Computed values

1. AgAuTe (silver gold telluride) (Cmcm): DFT (PBEsol) frequency of the lowest Γ-point optical mode (negative values denote imaginary frequencies) 23.63 cm^-1
2. MgScSe<sub>2</sub>I (I-4m2): DFT (LDA) frequency of the lowest Γ-point optical mode (negative values denote imaginary frequencies) 13.55 cm^-1
3. intermetallic MoAl<sub>2</sub> (P4/mmm), +0.75% biaxial strain parallel to (001): PET-OMat-S (machine-learned potential) frequency of the lowest Γ-point optical mode (negative values denote imaginary frequencies) 161.3 cm^-1
4. WS<sub>3</sub> (tungsten sulfide) (P4/nmm): DFT (r2SCAN) frequency of the lowest Γ-point optical mode (negative values denote imaginary frequencies) -114.9 cm^-1
5. C15 TaV2 (Fd-3m), +1.2% biaxial strain in the (001) plane: DFT (PBE) frequency of the lowest Γ-point optical mode (negative values denote imaginary frequencies) 145.4 cm^-1
6. CdZn<sub>3</sub>S<sub>3</sub>Se (R3m), (0001)-plane biaxial strain: +3%, cell clamped out of plane: DFT (PBEsol) frequency of the lowest Γ-point optical mode (negative values denote imaginary frequencies) 65.09 cm^-1
7. brucite (MgH<sub>2</sub>O<sub>2</sub>): PBE+D3(BJ) frequency of the lowest Γ-point optical mode (negative values denote imaginary frequencies) 284.3 cm^-1
8. intermetallic TiMo (Cmmm), +3% uniaxial deformation along [001]: EAM (force field) (remark: doubtful: it relaxed to a cell whose proportions differ from the given one's by over 8%) frequency of the lowest Γ-point optical mode (negative values denote imaginary frequencies) 98.25 cm^-1
9. PbGe2SiO8 (P2): DFT (PBE) frequency of the lowest Γ-point optical mode (negative values denote imaginary frequencies) 118.2 cm^-1
10. MgGeN2 (P3m1), -1.5% biaxial strain in the (0001) plane: MACE-MPA-0+D3(BJ) (machine-learned potential) frequency of the lowest Γ-point optical mode (negative values denote imaginary frequencies) 130.7 cm^-1
11. ordered Cd<sub>0.5</sub>Zn<sub>0.5</sub>Te (P-4m2): DFT (PBE) frequency of the lowest Γ-point optical mode (negative values denote imaginary frequencies) 42.54 cm^-1
12. fluorite-type PtAl<sub>2</sub>, +2% biaxial strain parallel to (001): RPBE frequency of the lowest Γ-point optical mode (negative values denote imaginary frequencies) 213.7 cm^-1
13. α-GeTe: DFT (PBE) frequency of the lowest Γ-point optical mode (negative values denote imaginary frequencies) 88.72 cm^-1
14. ReO<sub>3</sub> (rhenium oxide) (P6<sub>3</sub>22), +3% biaxial strain parallel to (0001): MACE-MPA-0 (machine-learned potential) frequency of the lowest Γ-point optical mode (negative values denote imaginary frequencies) 154.7 cm^-1
15. TiMoS<sub>4</sub> (titanium molybdenum sulfide) (P-6m2): GFN1-xTB (tight binding) (remark: doubtful: it relaxed to a cell whose proportions differ from the given one's by over 8%) frequency of the lowest Γ-point optical mode (negative values denote imaginary frequencies) 18.29 cm^-1
16. β-Ti<sub>3</sub>Au, +0.8% biaxial strain parallel to (001): PET-MAD-S 1.6 (machine-learned potential) frequency of the lowest Γ-point optical mode (negative values denote imaginary frequencies) 98.12 cm^-1